Within r²SCAN+D3(BJ), orthorhombic ScHO₂ (space group Cmc2₁) is found to have a longest Sc bond length in the first coordination shell of 2.154 Å.
tetragonal RbNbO₃ (space group P4mm) (with the lattice vectors of KNbO₃) was studied in DFT-PBEsol, where its calculated bandgap equals 1.55 eV.
tetragonal LiBrF (space group I4/mmm) was studied in DFT-PBEsol (remark: without LO-TO splitting), where its highest optical phonon frequency at Γ equals 470 1/cm.
La2FeAlO6 (space group P4/mmm) was studied in CHGNet 0.3.0 (machine-learned potential), where its V/N equals 11.7 Å³ per atom.
Within rVV10, GaB2N2P (space group Amm2) is found to have a calculated bandgap of 1.07 eV.
cubic CoRh₂O₄ (space group Fd3̄m) ((001) biaxial strain, ε_∥ = +2%, ε_⊥ = 0) was studied in DFT (r2SCAN), where its electron effective mass m* equals 0.57 m_0.
rhombohedral Li₂Zn₂GaSb (space group R3m) was studied in DFT (LDA), where its formation energy per atom equals -0.23 eV per atom.
Within DFT (LDA), hexagonal Sb₂Te (space group P3̄m1) is found to have a calculated bandgap of 0.00 eV.
Within WC, hexagonal LiLu₂ZnIn₂ (space group P6̄m2) is found to have a DOS within ~0.2 eV of E_F of 0.763 states/eV per atom.
Sn3Ge2SiN8 (space group Pm) (+1.5% uniaxial strain along [100], other dimensions held) was studied in DFT-PBE, where its mean nearest-neighbor separation equals 1.901 Å, its min. N–1NN distance equals 1.762 Å and its longest N bond length in the first coordination shell equals 2.061 Å.
pyrite-type CdS₂ (uniaxial strain ∥ [111]: +2%) was studied in DFT-PBEsol, where its lowest Γ-point phonon frequency excluding acoustic modes (imaginary reported as negative) equals 51.36 1/cm, its mean clamped-ion dielectric constant equals 8.059 and its static refractive index n(0) averaged over directions equals 2.839.
Within PW91, tetragonal Pb₂ZrHfO₆ (space group I4mm) (remark: doubtful: it includes the strain energy of another functional's geometry) is found to have a formation energy per atom of -2.51 eV per atom.